| formula | system | functional | remark | result |
|---|---|---|---|---|
| initial complex formed between NiCl2 and N2H4 in the gas phase before protolytic cleavage to Ni(NH2NH)Cl and HCl | triplet | r2SCAN-D4//ωB97X-D3(BJ) | not checked against measurements | enthalpy minus the summed enthalpies of the isolated reactants, all at 298 K -132.3 kJ mol⁻¹ |
| Zr substituting for Al at the Σ9 (221)[1-10] symmetric tilt grain boundary in CsCl-type NiAl | one Zr atom per 0.25 nm² of boundary, pulled along its normal at 0 K with the lateral lattice held, 56-site bicrystal 4.0 Å across at its narrowest with boundaries 14 Å apart, strain counted from the clean bicrystal's length, tension positive | r2SCAN | a lower structure of the boundary may exist; a rearranged structure's, as it has already given way in part | normal stress σ at a strain of 18% 20.7 GPa; normal stress σ at a strain of 21% 21.8 GPa; normal stress σ at a strain of 22.5% 21.9 GPa |
| β-Si3N4(0001) surface terminated with 6.0 NH2 and 6.0 NH per nm² | band of the Si-N stretch of NH2 bonded to Hf and Si (mixed with the motion of the slab's own bonds; 4 modes per cell) at the reacting site before the step N-HfCl3* + NH3 → N-HfCl2(NH2)* + HCl (earlier: HfCl4 binds at N-H and loses Cl as HCl), 1.5 nm² cell | r2SCAN+rVV10 | such values missed their lab check in r2SCAN+rVV10 | lowest harmonic frequency in the band 770 cm^-1; upper end of the band's harmonic frequency range 841 cm^-1; harmonic wavenumber for polarization perpendicular to the surface 830 cm^-1; IR frequency in the harmonic approximation, with the E-field along the surface 790 cm^-1 |
| low-k organosilicate glass (SiCOH) with a 2:3 CH3:Si ratio (Si27C18O45H54 supercell) | one HCl molecule, at one cell's lowest site, centred 2.73 Å from the nearest atom of the undisturbed glass, closest contact H to O 1.92 Å | PBE0-D3(BJ) on r2SCAN+rVV10 geometries | not checked against measurements; the glass is a bond-switching model | solution energy (relative to the free gas, negative if bound) -0.51 eV |